Computed values

HSE06 gives Au on Si's site in diamond cubic Si (Fd-3m) (charge 0, spin 1/2, about C1 symmetry, nucleus: Si with 3 Si at 2.30 to 2.39 Å and 1 Au at 2.41 Å, 3.82 Å from the atom with the most spin) (remark: not the lowest state that a search found; the ground state is unsure; rough, as it's sensitive to the k-mesh; the isotropic part lacks core polarization) a ²⁹Si a_iso of 49.8 MHz and a ²⁹Si anisotropic hyperfine parameter b (with A∥ = a + 2b) of 9.52 MHz.
r²SCAN on HSE06 geometries predicts that a P_Si-Hᵢ pair in sinoite (disilicon dinitride oxide) (charge +1, spin 1/2, about C1 symmetry, nucleus: Si with 1 O at 1.62 Å and 3 N at 1.72 to 1.74 Å, 2.82 Å from the atom with the most spin) (remark: this charge is never the stable one; the isotropic part lacks core polarization) has a ²⁹Si a_iso of -1.82 MHz and a ²⁹Si anisotropic hyperfine parameter b (with A∥ = a + 2b) of -0.58 MHz.
r²SCAN on HSE06 geometries predicts that a F_C-V_C pair in 4H-carborundum (4H polytype, charge +2, spin 1/2, on the quasi-cubic site of C and the quasi-cubic site of C, about C1 symmetry, nucleus: Si with 2 C at 2.01 to 2.04 Å and 3 Si at 2.35 to 2.65 Å, 2.65 Å from the atom with the most spin) (remark: the isotropic part lacks core polarization) has a ²⁹Si a_iso of 82.7 MHz and a ²⁹Si anisotropic hyperfine parameter b (with A∥ = a + 2b) of -9.78 MHz.
HSE06 gives interstitial N in beta-Si3N4 (P63/m) (charge 0, spin 1/2, about Cs symmetry, nucleus: Si with 5 N at 1.74 to 1.83 Å, 1.83 Å from the atom with the most spin) (remark: the isotropic part lacks core polarization) a ²⁹Si a_iso of 10.6 MHz and a ²⁹Si anisotropic hyperfine parameter b (with A∥ = a + 2b) of 0.83 MHz.
DD-PBE0 on HSE06 geometries gives interstitial Cu in alpha-quartz SiO2 (P3221) (charge +2, spin 1/2, about C1 symmetry, nucleus: Si with 4 O at 1.57 to 1.69 Å, 2.76 Å from the atom with the most spin, the higher in isotropic coupling's size of 2 such) (remark: the isotropic part lacks core polarization) a ²⁹Si a_iso of 3.08 MHz and a ²⁹Si anisotropic hyperfine parameter b (with A∥ = a + 2b) of -0.57 MHz.